Computed values

1. ordered Sc0.2Al0.8N [R3m, No. 160]: DFT-r2SCAN density 3.44 g/cm3, decomposition energy (negative if stable) 83 meV per atom, energy of cohesion 5.90 eV atom⁻¹
2. BaSrCa5Bi2SiO6 [Fmm2, No. 42]: DFT-r2SCAN density 4.82 g/cm3, decomposition energy (negative if stable) 62 meV per atom, energy of cohesion 5.11 eV atom⁻¹